According to PBEsol on r2SCAN+rVV10 geometries, a free-standing Hf0.5Zr0.5O2 slab (parent phase: monoclinic P21/c, orientation: (111), cation layers: 5) (Hf and Zr ordered in alternating planes, 2 × (O → NH) per face per 49 Å² surface cell) (remark: not checked against measurements; sensitive to the arrangement of H) has a magnitude of the difference between its faces' vacuum levels of 0.01 eV.

According to r2SCAN+rVV10, a free-standing (112) film of 8 cation layers cut from tetragonal (P42/nmc) ZrO2 (indexed on a 3.6 × 3.6 × 5.2 Å cell, with 1 H2O taken up on each face per 37 Å² cell) (remark: not checked against measurements; it may have no barrier to the lower form; sensitive to the arrangement of H; only metastable) has a magnitude of the difference between its faces' vacuum levels of 0.01 eV and a change in ionisation energy from the bare film (from the bulk band edge, mean of both faces) of 1.41 eV.

At the r2SCAN on r2SCAN+rVV10 geometries level, a free-standing HfO2 slab (parent phase: non-polar orthorhombic Pbcn, orientation: (111), cation layers: 5) (indexing cell 4.9 Å × 5.7 Å × 5.2 Å, H2O uptake of 4 per 48 Å² per side) (remark: not checked against measurements; some molecules are loosely bound and turn easily; sensitive to the arrangement of H) shows a magnitude of the difference between its faces' vacuum levels of 0.42 eV.